DFT results

We ran DFT (PBEsol) on the yttrium scandium indium nitride YScInN3 (P-3m1) (P-3m1 configuration, 33% heteroatomic pairs) and found that its electron band mass is 0.48 mₑ.